compound & symmetry & case & theory & remark & inverse-square step repulsion constant A (A/w² contribution to the step energy per length at separation w) [meV Å] \\
\hline
Co (cobalt metal) & P6₃/mmc & [1̄21̄0]-oriented step edge on the (101̄0) face, 1 ML high, unreconstructed & DFT (PBEsol) & not checked against measurements; not resolved from the numerical error & 38 \\
W & Im-3m & step along [-111] on the (211) surface, unreconstructed, one layer high & DFT (PBEsol) & not checked against measurements; not converged with the slab's thickness or the k-mesh; not resolved from the numerical error & -451 \\